Compound; Symmetry; System; Functional; Quadrupole coupling constant C_Q(²⁷Al) [MHz]; Voronoi atomic spin population ρ [electrons]
wurtzite AlN; P63mc; B on Al's site next to Mg on Al's site, charge +1, spin 1, about Cs symmetry, nucleus: Al with 4 N at 1.87 to 1.91 Å, 6.03 Å from the atom with the most spin; DD-PBE0 on HSE06 geometries; 5.71; 0.000